Computed values

When the band of the skeletal bend at C bonded to O and Ru (mixed with the skeletal bend at Ru bonded to two C and three O; the higher in wavenumber of 2 such; 2 modes per cell) at the reacting site after the step O-Ru(C5H5)(CO)2* + H2O → O-Ru(OH)(CO)2* + CpH (earlier: RuCpEt(CO)2 binds at O-H and loses Et as C2H6) on (101)-oriented alpha-cristobalite SiO2 with 4.9 Q3 Si-OH surface sites per nm² (slab model with a cell area of 1.6 nm²) is calculated with r²SCAN+rVV10 (remark: the product may have lower forms), the contribution of the assigned motion to the band is 35 %. We ran r²SCAN+rVV10 on the band of the torsion of CH3 bonded to N (mixed with the skeletal bend at Ir bonded to 9 Ir and N; skeletal bend at N bonded to two C and two Ir; one mode per cell) at the reacting site after the step SiMe3* → SiMe2* + Me* (earlier: SiMe3(NMe2) dissociates at its bond to NMe2) on bare iridium (111) substrate (slab model with a cell area of 1.0 nm²) (remark: the product may have lower forms) and found that its contribution of the assigned motion to the band is 26 %. When the band of the skeletal bend at Si bonded to three F and Mo (mixed with the Mo-F stretch of F bonded to Mo and Si; the higher in wavenumber of 2 such; one mode per cell) at the reacting site before the step F* + SiF3* → SiF4 (earlier: SiF4 dissociates at its bond to F) on bare molybdenum (110) substrate (slab model with a cell area of 1.1 nm²) is calculated with r²SCAN+rVV10, the contribution of the assigned motion to the band is 44 %.